Computed values

Compound; Symmetry; Theory; Bulk modulus [GPa]
orthorhombic Zr2Ir2Sn; Immm, orthorhombic; r²SCAN; 177
rhombohedral MgGeF6 (magnesium hexafluorogermanate); R-3, rhombohedral; r2SCAN+rVV10; 38
monoclinic Ca2HgWO6; P2_1/c, monoclinic; r²SCAN; 116
HfNbGaC; R-3m; r²SCAN; 166
hexagonal SnNbS2; P6_3/mmc, hexagonal; r²SCAN; 76
trigonal LiSc2BCl2; P-3m1, trigonal; r²SCAN; 57
cubic TaNi2Zn; Fm-3m, cubic; r²SCAN; 209
Rh3In2S2; R-3m; r²SCAN; 112
trigonal Co2CuAl3; P-3m1, trigonal; r²SCAN; 159
cubic YOs; Pm-3m, cubic; r²SCAN; 138
cubic rubidium germanium tribromide; -; r2SCAN+rVV10; 27
orthorhombic HoNiC2; Amm2, orthorhombic; GGA-PBE; 161